Computed values

Calculations on Rh2Si (No. 62) (Co2Si prototype, lattice parameters ordered b < a < c) with r2SCAN meta-GGA yield a Bader charge of Rh (on the site beside 4 Si and 8 Rh) of -0.66 e, a Bader charge of Si (on the site beside 9 Rh) of 1.05 e and a Bader charge of Rh (on the site beside 5 Si and 8 Rh) of -0.39 e.
Calculations on an extra Rh atom in amorphous SiO2 of low density (charge 0, mean over cells) with r2SCAN meta-GGA (remark: the glass is a bond-switching model) yield a Bader charge of Rh (at the start of migration) of -0.01 e, a net spin moment (at the start of migration) of 1 μB, a distance from Rh to its nearest atom (at the start of migration) of 1.95 Å and a strain energy of the glass (at the start of migration) of 5.00 eV.
With r2SCAN meta-GGA, we obtain for an extra Rh atom in borophosphosilicate glass at a 3:2:14 ratio of B to P to Si (charge state +1, averaged over cells) (remark: the glass is a bond-switching model) a Bader charge of Rh (at the transition state of migration) of 0.78 e, a net spin moment (at the transition state of migration) of 2 μB, a distance from Rh to its nearest atom (at the transition state of migration) of 2.32 Å and a strain energy of the glass (at the transition state of migration) of 0.55 eV.